Simulation summary

formula	space group	theory	remark	result
Sc8RhSn2	Immm	DFT-r2SCAN	-	magnetic moment per atom 0.48 μB per atom
Ba2SrAlGe2	Ibam, #72	DFT-r2SCAN	-	ρ × λ (worst axis) 183 ×10⁻¹⁶ Ω m²; transport spin polarisation 82 %
YBi15Ti12O48	P1, #1	DFT-r2SCAN	-	V/N 12.8 Å³/atom
Y2WO4(TeO3)2	C2/c, #15	DFT-HSE06	-	calculated band gap 4.56 eV
Eu2MgNbO6	P21/c	DFT-r2SCAN	-	europium site moment 6.33 μB
Be2Te7Cl6	Pnnm, #58	DFT-r2SCAN	-	r2SCAN band gap without spin-orbit coupling 1.35 eV
Sc2Al3Si2	C2/m, #12	DFT-r2SCAN	metallic, and in good metals electrons carry most of the heat	B/G ratio 1.31; vl 8.05 km/s; vt 4.95 km/s; mean sound velocity vm 5.46 km/s; Debye temperature θD 634 K; minimum lattice thermal conductivity κ_min 1.5 W/mK
Hf3Pd2Pt	P21/m, #11	DFT-r2SCAN	-	Hf 5d partial density of states at the Fermi level per eV per Hf atom 0.80; Pd 4d partial density of states at the Fermi level per eV per Pd atom 0.13; Pt 5d partial density of states at the Fermi level per eV per Pt atom 0.12